At the ωB97M-V/SMD//B3LYP-D4 level, the second transition state in the aqueous cleavage of the Si-P bond of SiF3-PH2 (a cluster model of phosphorus-doped silicon) by water (3 further explicit waters, in pure water, associative path; at this point: H transfer) shows a Wiberg bond index (WBI) for the Si-P bond to the departing group of 0.90, an intrinsic atomic orbital (IAO) charge on the Si center of 1.74 e and a q_IAO(leaving P) of -0.22 e.